HgCd2SSe2 (Cmc2_1, #36) / Stillinger-Weber (force field) / lowest ω_opt(Γ) (< 0 if imaginary): 64.88 1/cm
SnInNaF6 (P312, #149) / PBEsol / lowest ω_opt(Γ) (< 0 if imaginary): 49.25 1/cm
Sc5SbTe4 (Immm, #71) / PET-MAD-S 1.6 (machine-learned potential) / lowest ω_opt(Γ) (< 0 if imaginary): -43.39 1/cm
RhTeBr (P3m1, #156) / LDA / lowest ω_opt(Γ) (< 0 if imaginary): 119.2 1/cm
Ta8N (P4_2/mnm, #136) / PET-OMat-S (machine-learned potential) / lowest ω_opt(Γ) (< 0 if imaginary): 57.59 1/cm
Zr4MoN4 (I4/m) / PET-OMAD-S (machine-learned potential) / lowest ω_opt(Γ) (< 0 if imaginary): 124.4 1/cm
AlAuAg2 (P4/mmm, #123) / AM05 / lowest ω_opt(Γ) (< 0 if imaginary): 93.22 1/cm
Al6NPAs4 (Pm, #6) / MACE-MPA-0 (machine-learned potential) / lowest ω_opt(Γ) (< 0 if imaginary): 65.32 1/cm